Calculated properties

r2SCAN with half a core hole gives an O atom (neighbours Ga at 1.87 Å (which has 4 O), Ga at 1.99 Å (5 O), In at 2.06 Å (4 O); 3.91 Å from the defect) at an O vacancy (charge 0; the missing O was bonded to 3 Ga; nearest metals Ga at 1.4 Å, Ga at 1.9 Å, Ga at 2.3 Å, In at 3.4 Å and Ga at 3.7 Å) in amorphous In-Ga oxide (In:Ga = 1:1) (1 eV broadening, energy scale calibrated to ZnO's measured peak) (remark: such values missed their lab check; a learned potential made the glass) an O K-edge XANES peak energy (peak 5 of 5) of 544.2 eV.